Calculated properties

Compound; Space group; System; Functional; Result
hexagonal Co2AgAl(11-20) surface; P-6m2; 6.7 Å thick layer; EAM (force field); specific surface energy 1.43 J m-2
tetragonal Sc4As2PSe; P4/mmm; -; HSE06; heat of formation -1.71 eV/atom